Simulation summary

Compound	Symmetry	Case	Theory	Remark	Result
NaCdBi	F-43m	-	PET-MAD-S 1.6 (machine-learned potential)	-	E_f -0.32 eV per atom
AlTe	C2/m	-	rVV10	-	average volume per atom 32.1 Å^3/atom
In5P4Sb	Imm2	-3.6% biaxial strain in the (100) plane	PBEsol	-	elastic strain energy 25.73 meV atom⁻¹; mean in-plane normal stress in the tension-positive convention -4.294 GPa
Hf2TiRu3Fe3Pb3	Imm2	-	PBEsol	-	average volume per atom 15.6 Å^3/atom
Zr6CuAg	Pm-3	-	EAM (force field)	-	average volume per atom 21.2 Å^3/atom
MoW3O12	Pm	-	optB86b-vdW	-	average volume per atom 14.1 Å^3/atom
Ca2TeO	P4/mmm	-	LAK	doubtful: it includes the strain energy of another functional's geometry	excess enthalpy over a mechanical mixture of Fm-3m CaO and Fm-3m CaTe 744.8 meV atom⁻¹
FeOsRhGe	F-43m	-	MS-PBEl	-	magnetic moment 1.05 Bohr magnetons per atom
SrMg2Bi2	P-3m1	-	PET-OMAD-S (machine-learned potential)	-	average volume per atom 31.3 Å^3/atom
Zr6Ni2ON	C2/m	-	r2SCAN+rVV10	-	density of states N(E) averaged over approximately EF ± 0.4 eV 0.585 states/eV per atom; excess enthalpy over a mechanical mixture of Cmcm Zr3NiO and Cmcm Zr3NiN -5.847 meV atom⁻¹
SrPdAg4	P-6m2	-3% biaxial strain in the (10-10) plane	HSE06	-	calculated band gap Eg 0.00 eV
Mg2BeS3	Cc	+1.5% shear strain between [010] and [001]	PBEsol	-	min. optical phonon freq. at Γ (imag. as negative) 91.80 cm-1; average electronic part of the relative permittivity 4.601; n_avg (long-wavelength limit, mean over directions) 2.145
Zr2MoAu	Fm-3m	+2% biaxial strain in the (001) plane	HISS	-	density of states N(E) averaged over approximately EF ± 0.2 eV 0.736 states/eV per atom; Fermi-surface average of vF 4.016 10⁵ m/s; elastic strain energy 11.49 meV atom⁻¹; mean in-plane normal stress in the tension-positive convention 4.818 GPa
Ni3InAl2	P4/mmm	-	r2SCAN	-	density of states N(E) averaged over approximately EF ± 0.2 eV 0.356 states/eV per atom; Drude plasma energy ħω_p averaged over directions 6.408 eV; ħω_p,ab 6.925 eV; intraband plasma frequency ωp (E ∥ c) 5.221 eV; product of resistivity and electron mean free path, averaged over directions 9.359 10⁻¹⁶ Ω m²; ab-plane ρ × λ 7.875 10⁻¹⁶ Ω m²
NaLi2N9	C2/m	-	r2SCAN	-	maximum zone-centre phonon frequency ω_max of the modelled cell 2206 cm-1; excess enthalpy over a mechanical mixture of R-3m NaN3 and R-3m LiN3 7.657 meV atom⁻¹
Ba2GaTaO6	Fm-3m	-	HSE06	doubtful: it includes the strain energy of another functional's geometry	E_f -2.87 eV per atom